r2SCAN run on SnVO4 [C2/c] finished: formation energy = -2.15 eV/atom
HSE06+D3 run on Ti13P2S27 [#146] finished: formation energy = -1.27 eV/atom
r2SCAN run on Li3Sr3MgGa5Al8N16 [#1] finished: formation energy = -1.06 eV/atom
r²SCAN+rVV10 run on Lu5Ag2Sb [#140] finished: formation energy = -0.46 eV/atom
r2SCAN run on Mg2RuZn3 [R-3m] finished: formation energy = -0.24 eV/atom
HSE06 run on Hg4SeS3 [#215] finished: formation energy = -0.26 eV/atom
r2SCAN run on PdPtSe2 [#14] finished: formation energy = -0.39 eV/atom
r²SCAN+U run on GdYBi22Cu8O48 [#5] finished: formation energy = -1.32 eV/atom
r2SCAN run on PtTi8As4Te8 [#166] finished: formation energy = -0.85 eV/atom
r²SCAN+rVV10 run on (AsH3)(H2S)3(As4S4)4 [#1] finished: formation energy = -0.13 eV/atom
r²SCANh run on CaIr2P2 [P3221] finished: formation energy = -1.09 eV/atom
r²SCAN+rVV10 run on K2MgSiS4 [I-42m] finished: formation energy = -1.38 eV/atom